Computed values

At the r2SCAN+rVV10 level, one NH3 molecule in densified SiO2 glass (at one cell's bottleneck, in a ring of 6 Si and 6 O atoms, centred 2.05 Å from the nearest atom of the undisturbed glass, closest contact H to O 1.70 Å, at the transition state) (remark: the glass is a bond-switching model; a lower path may be missing) shows a highest harmonic frequency of the guest (host atoms fixed) of 3600 1/cm, a harmonic wavenumber ν̃ of the 2nd highest guest mode in a rigid glass matrix of 3510 1/cm, a 3rd highest harmonic frequency of the guest (host atoms fixed) of 3430 1/cm, a 4th highest harmonic vibrational wavenumber of the guest in the rigid glass of 1690 1/cm, a 5th highest harmonic vibrational wavenumber of the guest in the rigid glass of 1640 1/cm and a 6th highest harmonic vibrational wavenumber of the guest in the rigid glass of 1380 1/cm. At the r2SCAN+rVV10 level, one CH4 molecule in porous low-k organosilicate glass (SiCOH) with two methyl groups per three Si atoms (simulated as Si27C18O45H54) (at one cell's lowest site, centred 2.9 Å from the nearest atom of the undisturbed glass, closest contacts H to H 2.53 Å and H to H 2.56 Å, at rest) (remark: the glass is a bond-switching model) shows a 7th highest harmonic vibrational wavenumber of the guest in the rigid glass of 1320 1/cm, a 8th highest harmonic vibrational wavenumber of the guest in the rigid glass of 1310 1/cm, a 9th highest harmonic vibrational wavenumber of the guest in the rigid glass of 1310 1/cm, a 10th highest harmonic vibrational wavenumber of the guest in the rigid glass of 150 1/cm, a 11th highest harmonic vibrational wavenumber of the guest in the rigid glass of 130 1/cm and a 12th highest harmonic vibrational wavenumber of the guest in the rigid glass of 80 1/cm. At the r2SCAN+rVV10 level, one HF molecule in amorphous hydrogenated silicon carbonitride (a-SiCN:H) containing 39 at.% hydrogen (Si36N22C28H54 model) (at one cell's bottleneck, centred 1.91 Å from the nearest atom of the undisturbed glass, closest contact H to H 1.88 Å, at the transition state) (remark: the glass is a bond-switching model; for the intact gas, which may also react with the glass) shows a highest harmonic frequency of the guest (host atoms fixed) of 3940 1/cm, a harmonic wavenumber ν̃ of the 2nd highest guest mode in a rigid glass matrix of 310 1/cm, a 3rd highest harmonic frequency of the guest (host atoms fixed) of 160 1/cm, a 4th highest harmonic vibrational wavenumber of the guest in the rigid glass of 120 1/cm and a 5th highest harmonic vibrational wavenumber of the guest in the rigid glass of 80 1/cm. According to r2SCAN+rVV10, one CO2 molecule in amorphous silicon oxycarbide with 9% C and no H (modelled as Si42C10O64) (at one cell's bottleneck, in a ring of 9 Si and 9 O atoms, centred 2.43 Å from the nearest atom of the undisturbed glass, closest contact C to O 2.52 Å, at the transition state) (remark: the glass is a bond-switching model; for the intact gas, which may also react with the glass) has a 7th highest harmonic vibrational wavenumber of the guest in the rigid glass of 140 1/cm and a 8th highest harmonic vibrational wavenumber of the guest in the rigid glass of 90 1/cm. At the r2SCAN+rVV10 level, one HF molecule in methyl-terminated OSG (SiCOH) with Me/Si = 1.0 (Si22C22O33H66 cell) (at one cell's lowest site, centred 1.72 Å from the nearest atom of the undisturbed glass, closest contact H to O 1.62 Å, at rest) (remark: the glass is a bond-switching model) shows a highest harmonic frequency of the guest (host atoms fixed) of 3370 1/cm, a harmonic wavenumber ν̃ of the 2nd highest guest mode in a rigid glass matrix of 840 1/cm, a 3rd highest harmonic frequency of the guest (host atoms fixed) of 740 1/cm, a 4th highest harmonic vibrational wavenumber of the guest in the rigid glass of 200 1/cm and a 5th highest harmonic vibrational wavenumber of the guest in the rigid glass of 130 1/cm. At the r2SCAN+rVV10 level, one NO molecule in a-C:H network whose H atomic fraction is 36% (represented by C96H54) (at one cell's lowest site, centred 1.66 Å from the nearest atom of the undisturbed glass, closest contact O to H 1.96 Å, at rest) (remark: the glass is a bond-switching model; the search can miss sites where the gas takes an electron or reacts) shows a highest harmonic frequency of the guest (host atoms fixed) of 1720 1/cm, a harmonic wavenumber ν̃ of the 2nd highest guest mode in a rigid glass matrix of 340 1/cm, a 3rd highest harmonic frequency of the guest (host atoms fixed) of 230 1/cm, a 4th highest harmonic vibrational wavenumber of the guest in the rigid glass of 180 1/cm, a 5th highest harmonic vibrational wavenumber of the guest in the rigid glass of 140 1/cm and a 6th highest harmonic vibrational wavenumber of the guest in the rigid glass of 100 1/cm. According to r2SCAN+rVV10, one CH4 molecule in Si32P4O74 supercell representing PSG with Si/P = 8 (at one cell's lowest site, centred 2.77 Å from the nearest atom of the undisturbed glass, closest contact H to O 2.48 Å, at rest) (remark: the glass is a bond-switching model) has a highest harmonic frequency of the guest (host atoms fixed) of 3180 1/cm, a harmonic wavenumber ν̃ of the 2nd highest guest mode in a rigid glass matrix of 3160 1/cm, a 3rd highest harmonic frequency of the guest (host atoms fixed) of 3130 1/cm, a 4th highest harmonic vibrational wavenumber of the guest in the rigid glass of 3030 1/cm, a 5th highest harmonic vibrational wavenumber of the guest in the rigid glass of 1560 1/cm and a 6th highest harmonic vibrational wavenumber of the guest in the rigid glass of 1540 1/cm. At the r2SCAN+rVV10 level, one NH3 molecule in Si40C44H60 model of a-SiC:H at 42 at% H (at one cell's bottleneck, centred 1.47 Å from the nearest atom of the undisturbed glass, closest contact H to H 1.69 Å, at the transition state) (remark: the glass is a bond-switching model; a lower path may be missing) shows a 7th highest harmonic vibrational wavenumber of the guest in the rigid glass of 470 1/cm, a 8th highest harmonic vibrational wavenumber of the guest in the rigid glass of 360 1/cm, a 9th highest harmonic vibrational wavenumber of the guest in the rigid glass of 320 1/cm, a 10th highest harmonic vibrational wavenumber of the guest in the rigid glass of 240 1/cm and a 11th highest harmonic vibrational wavenumber of the guest in the rigid glass of 220 1/cm.